Simulation summary

formula, symmetry, case, theory, result
MnO4Pd, "Fdd2, no. 43", "gap: HSE06, wavelength: 193, thickness: 500", "an independent-particle absorption spectrum (r2SCAN+U, shifted to HSE06's gap)", theoretical height of the onset of absorption above the band gap 0.32 eV; refractive index at 193 nm 1.86; birefringence at 193 nm 0.036
As2CoFe2P4, "P-1, no. 2", "gap: G0W0, wavelength: 248, thickness: 500", "an independent-particle absorption spectrum (r2SCAN, shifted to G0W0's gap)", theoretical height of the onset of absorption above the band gap 0.14 eV; refractive index at 248 nm 2.72; birefringence at 248 nm 0.789
tetratitanium heptaoxide, "P1, no. 1", "gap: own, wavelength: 589, thickness: 30", r2SCAN+U, theoretical height of the onset of absorption above the band gap 0.05 eV; theoretical Kane energy of the transition across the least direct gap 0.01 eV; refractive index at 589 nm 2.07; birefringence at 589 nm 0.653
Tl4CdNb2O8, C2/m, -, "an independent-particle absorption spectrum (r2SCAN, shifted to HSE06's gap)", theoretical height of the onset of absorption above the band gap 0.41 eV; birefringence at 589 nm 0.032; refractive index at 589 nm 2.19
CaNb2O4, "Pbcm, no. 57", -, "an independent-particle absorption spectrum (r2SCAN, shifted to HSE06's gap)", theoretical height of the onset of absorption above the band gap 0.24 eV; birefringence at 589 nm 1.289; refractive index at 589 nm 3.10
Bi8F6Ti, "P2_1/m, no. 11", "gap: HSE06, wavelength: 193, thickness: 500", "an independent-particle absorption spectrum (r2SCAN, shifted to HSE06's gap)", theoretical height of the onset of absorption above the band gap 0.38 eV; refractive index at 193 nm 0.94; birefringence at 193 nm 0.262
KHI2, P21/c, "gap: HSE06, wavelength: 589, thickness: 500", "an independent-particle absorption spectrum (r2SCAN, shifted to HSE06's gap)", theoretical height of the onset of absorption above the band gap 0.03 eV; refractive index at 589 nm 1.85; birefringence at 589 nm 0.375
Sc3MoN4, P2/c, "gap: HSE06, wavelength: 589, thickness: 500", "an independent-particle absorption spectrum (r2SCAN, shifted to HSE06's gap)", theoretical height of the onset of absorption above the band gap 0.44 eV; refractive index at 589 nm 5.22; birefringence at 589 nm 2.120
CaLi2S4Si4, "P-3m1, no. 164", -, "an independent-particle absorption spectrum (r2SCAN+rVV10, shifted to HSE06's gap)", theoretical height of the onset of absorption above the band gap 0.05 eV; birefringence at 589 nm 0.180; refractive index at 589 nm 2.79
Ga4Te11Zn9, "Pm, no. 6", -, "an independent-particle absorption spectrum (r2SCAN+rVV10, shifted to HSE06's gap)", theoretical height of the onset of absorption above the band gap 0.24 eV; birefringence at 589 nm 0.160; refractive index at 589 nm 3.33
CaNbO6VY, "Pc, no. 7", "gap: own, wavelength: 589, thickness: 30", r2SCAN+U, theoretical height of the onset of absorption above the band gap 0.03 eV; theoretical Kane energy of the transition across the least direct gap 0.14 eV; refractive index at 589 nm 0.62; birefringence at 589 nm 0.616
Nb2V4O9, P-3c1, "gap: HSE06, wavelength: 633, thickness: 200", "an independent-particle absorption spectrum (r2SCAN+U, shifted to HSE06's gap)", theoretical height of the onset of absorption above the band gap 0.05 eV; refractive index at 633 nm 4.01; birefringence at 633 nm 0.171